{"compound": "α-quartz SiO2(0001) with 9.7 geminal silanols per nm², then modified (added HCl: 0.7 per nm²)", "system": "recoil ejection of HCl from the surface, kick along the outward normal to the group HCl as a whole, which has no covalent bonds to the surface and whose Cl is outermost, 1.44 nm² cell at 0 K, one trajectory after a recoil of 0.4004 eV", "method": "r2SCAN molecular dynamics", "magnetic moment within the HCl's atomic spheres (at 37.3 fs) [μB]": 0.00, "magnetic moment within the HCl's atomic spheres (at 83.8 fs) [μB]": 0.00, "magnetic moment within the HCl's atomic spheres (at 157.3 fs) [μB]": 0.00}